DFT results

HSE run on monoclinic zirconia [P21/c], O-site C neighboring Zr-site Si (C_O–Si_Zr), charge -1, spin 1/2, on the O site with 4 Zr at a mean 2.21 Å, about C1 symmetry, nucleus: Zr with 6 O at 2.07 to 2.31 Å and 1 C at 2.57 Å, 2.57 Å from the atom with the most spin (remark: this charge is never the stable one; the isotropic part is numerically unsure by about 3 MHz; the isotropic part lacks core polarization) finished: principal ⁹¹Zr hyperfine value (smallest in size) = -9.69 MHz, principal ⁹¹Zr hyperfine value (middle in size) = -9.84 MHz, principal ⁹¹Zr hyperfine value (largest in size) = -17.2 MHz
HSE run on HZO [Pc], O-site F neighboring Hf-site Sc (F_O–Sc_Hf), polar orthorhombic phase, Hf and Zr in alternate (001) planes, charge -1, spin 1/2, on the O site with 2 Hf and 1 Zr at a mean 2.11 Å, about C1 symmetry, nucleus: Zr with 7 O at 2.02 to 2.30 Å, 3.52 Å from the atom with the most spin (remark: hardly checked against measurements for such a metal; much of the isotropic part may be the PAW potential's error; the isotropic part is numerically unsure by about 3 MHz; the orbital term is left out, and may be large; the isotropic part lacks core polarization) finished: principal ⁹¹Zr hyperfine value (smallest in size) = -6.82 MHz, principal ⁹¹Zr hyperfine value (middle in size) = -8.03 MHz, principal ⁹¹Zr hyperfine value (largest in size) = -8.84 MHz
HSE run on zircon-type ZrSiO4, O vacancy (V_O), charge +1, spin 1/2, about Cs symmetry, nucleus: Zr with 7 O at 2.08 to 2.23 Å, 3.13 Å from the atom with the most spin (remark: this charge is never the stable one; the isotropic part is numerically unsure by about 3 MHz; the isotropic part lacks core polarization) finished: principal ⁹¹Zr hyperfine value (smallest in size) = 1.44 MHz, principal ⁹¹Zr hyperfine value (middle in size) = 8.45 MHz, principal ⁹¹Zr hyperfine value (largest in size) = 9.48 MHz
HSE run on aluminum nitride, N-site C neighboring Al-site Zr (C_N–Zr_Al), charge -1, spin 1/2, about Cs symmetry, nucleus: Zr with 4 N at 2.09 to 2.78 Å and 1 C at 2.14 Å, part of the defect and with the most spin (remark: hardly checked against measurements for such a metal; much of the isotropic part may be the PAW potential's error; the isotropic part is numerically unsure by about 3 MHz; the orbital term is left out, and may be large; the isotropic part lacks core polarization) finished: principal ⁹¹Zr hyperfine value (smallest in size) = 28.8 MHz, principal ⁹¹Zr hyperfine value (middle in size) = 59.6 MHz, principal ⁹¹Zr hyperfine value (largest in size) = 76.3 MHz